Calculated properties

potassium bismuth titanium oxide (KBiTi<sub>2</sub>O<sub>6</sub>) (space group Fm-3m, No. 225) by GLLB-SC → computed band-gap energy 3.85 eV [measured: K0.5Bi0.5TiO3 (alloy, P4mm): optical gap 3.01 eV (ceramic, direct, UV-visible)]
AlBN<sub>2</sub> (space group Amm2, No. 38), under 0.5 GPa pressure by HSE06 hybrid DFT → computed min. direct gap 4.019 eV
sodium silver iron oxide (Na<sub>3</sub>AgFeO<sub>3</sub>) (space group Cc, No. 9) by r2SCAN meta-GGA → magnetic moment 0.50 μB/atom
HfZr<sub>2</sub>SiO<sub>8</sub> (space group Cm, No. 8) by SevenNet-0 (machine-learned potential) → mean atomic volume 13.3 Å³ per atom
TiNbO4 (space group I-4m2) by SevenNet-0 (machine-learned potential) → mean atomic volume 12.7 Å³ per atom
molybdenum tin selenide (MoSn<sub>3</sub>Se<sub>8</sub>) (space group P-3m1, No. 164) by PET-OMat-S (machine-learned potential) (remark: doubtful: it includes the strain energy of another functional's geometry) → E<sub>form</sub> -0.29 eV per atom
TaNiH (space group Amm2) by MACE-MPA-0 (machine-learned potential) → mean atomic volume 10.2 Å³ per atom
lanthanum yttrium aluminum oxide (LaYAl<sub>2</sub>O<sub>6</sub>) (space group R32, No. 155) by GGA-PBEsol (remark: doubtful: the k-points may have missed a band edge, or a crossing of bands) → effective mass of electrons 1.25 m_e
intermetallic NiCu<sub>4</sub>Zn<sub>5</sub> (space group P4/mmm, No. 123) by GGA-PBE → DOS within ~0.2 eV of E<sub>F</sub> 0.336 states/eV per atom
L12 Pt<sub>3</sub>Mn (space group Pm-3m, No. 221) by r2SCAN meta-GGA (remark: doubtful) → average electron speed at the Fermi level 4.727 10⁵ m/s
ScF3 (space group R-3c), on the lattice of InF3 by r2SCAN meta-GGA → avg. NN distance r<sub>NN</sub> 2.029 Å, average of the 6 shortest interatomic distances from the Sc site 2.029 Å
ordered In<sub>0.25</sub>Ga<sub>0.5</sub>Al<sub>0.25</sub>Sb (space group Pm, No. 6) by PET-OMAD-S (machine-learned potential) (remark: without LO-TO splitting) → highest Γ-point phonon frequency 308 1/cm